Computed values

Within vdW-DF-cx, La2ZnAgGe2 in P-6m2 (remark: doubtful: it includes the strain energy of another functional's geometry) is found to have a heat of formation of -0.7 eV/atom.
BiYK₂S₄ in P2/m, No. 10 (+2.25% uniaxial strain along [100], other dimensions held) was studied in r2SCAN (remark: without LO-TO splitting), where its highest Γ-point phonon frequency equals 263 cm^-1.
Lu₂Se₃ (lutetium sesquiselenide) in C2/c, No. 15 was studied in optB86b-vdW (remark: doubtful: it includes the strain energy of another functional's geometry), where its E − E(R3̄c) equals -9.47 meV per atom.
CdZn₅Te₅Se in Cm, No. 8 was studied in HSE06, where its volumetric mass density equals 5.514 g/cm³, its mean nearest-neighbour distance equals 2.618 Å, its lattice constant a equals 21.55 Å, its b equals 4.335 Å, its unit-cell edge length c equals 7.506 Å and its β (conventional cell) equals 96.63 deg.
AgPd₄ in R3̄m, No. 166 was studied in PBEsol+SOC, where its density of states within about 0.2 eV of the Fermi energy equals 1.589 states/eV per atom.
Within PET-OMAD-S (machine-learned potential), Sn₃Si₅GeC₃ in Cm, No. 8 (-1.5% biaxial strain in the (001) plane) is found to have an energy difference ΔE with respect to the unstrained lattice of 5.795 meV per atom and a mean in-plane normal stress in the tension-positive convention of -3.456 GPa.
Within PET-OMAD-S (machine-learned potential), Ru₄As₆BiP in Cm, No. 8 is found to have a heat of formation of -0.3 eV/atom.
Within HSE06, Sr₄K in R3̄m, No. 166 is found to have a lowest optical phonon frequency at Γ (imaginary shown as negative) of 58.25 cm^-1.